Simulation summary

Task: estimate the LDA result for vanadium(IV) telluride (R3m).
Answer: magnetization M 0.16 μB/atom

Q: What does HSE give for ordered Hf<sub>0.5</sub>Zr<sub>0.5</sub>Mn<sub>2</sub> (F-43m) (+1% strain along [110], no Poisson relaxation)?
A: The magnetization M is 1.84 μB/atom.

Task: estimate the vdW-DF-cx result for Ba₂IrZnO₆ (Fm3̄m) (+2% (001) biaxial strain, out-of-plane dimension fixed) (remark: not the ground state).
Answer: magnetization M 0.27 μB/atom

Q: What does PBEsol+SOC give for nickel(II) niobate (C2/m)?
A: The magnetization M is 0.22 μB/atom.

Q: What does PBEsol+SOC give for YMn2Al2C (P4/mmm)?
A: The magnetization M is 0.30 μB/atom.

Task: estimate the B3PW91 result for LaMnSbO<sub>6</sub> (P312).
Answer: magnetization M 0.33 μB/atom

Task: estimate the LDA+U result for nickel(II) orthosilicate (Fd-3m) (-1.5% isotropic strain within the (111) plane).
Answer: magnetization M 0.57 μB/atom

Q: What does HSE03 give for CaAuMnSi<sub>2</sub> (I-4m2)?
A: The magnetization M is 0.84 μB/atom.

Q: What does LDA give for Sr<sub>2</sub>TiRuO<sub>6</sub> (I4/m)?
A: The magnetization M is 0.12 μB/atom.

Task: estimate the r²SCAN+rVV10 result for Fe<sub>4</sub>Ag<sub>5</sub> (I4/mmm) (lattice parameters set to Fe<sub>4</sub>Pt<sub>5</sub> values).
Answer: magnetization M 1.25 μB/atom

Q: What does LDA give for gamma′-tetranickel nitride?
A: The magnetization M is 0.22 μB/atom.

Q: What does HSE give for LaCo<sub>3</sub>Pd<sub>2</sub> (Cmmm) (-3% [010] uniaxial strain) (remark: doubtful: the cells may be in different spin or electronic states, so their differences needn't come from the stated change)?
A: The magnetization M is 0.92 μB/atom.